Computed values

| Crystal | Symmetry | observed | Method | Computed smallest direct gap [eV] |
|---|---|---|---|---|
| wurtzite beryllium oxide | P63mc | band gap = 10.5 eV | r2SCAN0 | 10.84 |